Computed values

Crystal; Symmetry; Functional; Formation energy per atom [eV per atom]
Ca3Ga2Ti3O12; Ia-3d; DFT (r2SCAN); -3.08
RhAsS; Pmn2_1; r2SCAN+rVV10; -0.73